DFT results

| crystal | symmetry | theory | result |
|---|---|---|---|
| Hf2 Sn1 Ta1 | Ama2 | r2SCAN | formation energy -0.14 eV per atom |
| Fe8CoNi3 | C2/m | PBEsol | density 8.502 g/cm³; mean distance to the nearest neighbour 2.427 Å; lattice constant a 7.967 Å; lattice constant b 7.963 Å; lattice constant c 4.648 Å; β of the conventional cell 115.4 ° |